DFT results

When a Ti atom (in C4H12O4Ti; bonded to 4 O, and to Cl of the surface) of reacted Ti(OMe)4 (turned into C4H12ClO4Ti (with Cl from the slab, on Si)) on (2×1)-reconstructed Si(100) surface with each dimer atom capped by one Cl (surface coverage 0.85 nm⁻²) is calculated with r2SCAN on r2SCAN+rVV10 geometries (remark: other products may be lower), the Bader charge of Ti (ground state) is 2.21 e.
We ran r2SCAN ΔSCF on r2SCAN+rVV10 geometries on a C atom (bonded to 3 H and N; one of 2 alike) of intact adsorbed 1,3-dimethylimidazol-2-ylidene on amorphous SiO2 with 4.1 F per nm² (coverage 0.69 per nm²) (remark: not checked against measurements; one small patch, and a learned potential made the glass; the surface is metastable, as it has a lower form) and found that its core-level C 1s binding-energy shift (relative to C bonded to 3 H and N in gaseous IMe) is 0.56 eV, its initial-state part of the C 1s shift (relative to C bonded to 3 H and N in gaseous IMe) is 1.43 eV and its final-state (screening) part of the C 1s shift (relative to C bonded to 3 H and N in gaseous IMe) is -0.87 eV.